* Co (cobalt) (space group Fm$\bar{3}$m), Mn_Co-N_i pair, 108-site cell, d$_{pair}$ = 1.91 Å, 4 host neighbors in common, CN(N–Co) = 5: r2SCAN meta-GGA minimum N-Co distance 1.84 Å
* low-cristobalite SiO$_{2}$(101) carrying 4.9 single (Q³) SiOH groups per 100 Å², reaction B-O-H* + SiCl4 → B-O-SiCl3* + HCl (next cycle's ligand exchange; following O-H* + BCl3 → O-BCl2* + HCl and then O-BCl2* + H2O → O-BCl(OH)* + HCl and then O-BCl(OH)* + H2O → O-B(OH)2* + HCl; the grafted B is bonded to one O of the surface), 1.63 nm² supercell: RPBE//r²SCAN+rVV10 (remark: r2SCAN+rVV10 missed its lab check on barriers) activation energy E$_{a}$ measured from the adsorbed state 1.11 eV, saddle-point energy relative to the reactant asymptote 1.40 eV, reverse barrier from the adsorbed products 1.30 eV, overall kinetic barrier (largest E$_{later}$ − E$_{earlier}$ over all pairs of states, counting desorption) 1.40 eV
* C-type scandium(III) oxide, ($\mathrm{v_{Sc}}$ + $\mathrm{N_{O}}$) complex, charge +4, C1 symmetry, local vibrational mode: the 3rd highest of 5 found about its light atoms, mostly of atoms other than the defect's N: RPBE at r²SCAN's lattice (remark: its lab check passed, but had no case like this) harmonic vibrational wavenumber 1033 cm-1
* non-crystalline In-Zn oxide of metal composition In:Zn = 1:2, O atom (bonded to 4 Zn; 3.13 Å from the defect) at an O vacancy holding one H (charge +1; as H on metal; the missing O was bonded to 1 In and 3 Zn; nearest metals Zn at 1.7 Å, In at 1.9 Å, Zn at 2.2 Å, Zn at 2.7 Å and In at 3.3 Å): LAK on r²SCAN geometries (remark: such values missed their lab check; a learned potential made the glass; the sign means little, as η is near 1) ¹⁷O C_Q 2.38 MHz
* the gas-phase dissociative ionization e⁻ + TiCp(NH2)2 → TiCp(NH2) + NH2⁺ + 2 e⁻: CCSD(T)//ωB97X-D3(BJ) (remark: not checked against measurements) thermodynamic threshold energy at 0 K 15.15 eV
* the reaction SiCl2F2* → SiClF2* + Cl* on Si-terminated ZrSi2(021) (axes c < a < b): RPBE//rev-vdW-DF2 (remark: DFT didn't follow the whole path; the reactant is unbound in this method, so this means little) activation energy (E$_{a}$) relative to the adsorbed reactant state 0.59 eV
* ZnO (zinc(II) oxide), $\mathrm{Bi_{Zn}}$, total magnetization (μB): 1 for q = +2, 0 for q = +1: r2SCAN meta-GGA (remark: one charge would lose its carrier to a band; from an extrapolated curve; such values missed their lab check) reorganization energy in charge state +2, from the optimized geometry of charge state +1 0.48 eV, HR factor, q = +2, starting at the q = +1 geometry 11
* vacant O site near the boundary between non-crystalline Y$_{2}$O$_{3}$ and non-crystalline SiO$_{2}$, distance to interface 1 = 4.3 Å, in a-SiO$_{2}$, Si coordination number 2: r2SCAN meta-GGA (remark: one site in one model; shallow levels aren't counted) lowest-formation-energy charge state with the Fermi level at the valence band edge of amorphous Y$_{2}$O$_{3}$ 2 e, defect charge state with the Fermi level at the conduction band edge of amorphous Y$_{2}$O$_{3}$ 0.00 e